Calculated properties

| Crystal | System | Method | Remark | Result |
|---|---|---|---|---|
| TaN(001)/a-HfO2/TaN(001) MIM structure with 4.8 added oxygen atoms per nm² | Ta atom (bonded to 1 O at 2.07 Å, 5 N at 2.16 to 2.33 Å and 1 Ta at 2.84 Å; bonded to the added O; 1.7 Å into the electrode from the electrode's outer plane) at interstitial O (3.2 Å into the electrode from the electrode's outer plane) in a stack | LAK ΔSCF on r2SCAN geometries | atoms' shifts narrowly missed their lab check; one small model of the interface; the stack has a lower, rebuilt form; includes a wider rearrangement of the stack | Ta 4f binding-energy shift from gaseous TaF5 (Fermi-level reference for the solid, vacuum-level reference for the gas) -12.05 eV; ΔEB(Ta 4f) relative to the electrode-interior average without the defect -0.27 eV |
| amorphous Ta2O5 between TiN(001) electrodes | Ta atom (bonded to 6 O at 1.81 to 2.24 Å; 3.1 Å into the amorphous Ta2O5 from the electrode's outer plane) in a stack | r2SCAN ΔSCF | atoms' shifts narrowly missed their lab check; one small model of the interface; a final state screened by an electron from the metal, up to 1 eV under the poorly screened one; the oxide's binding energies are probably too high | Ta 4f binding-energy shift from gaseous TaF5 (Fermi-level reference for the solid, vacuum-level reference for the gas) -10.04 eV |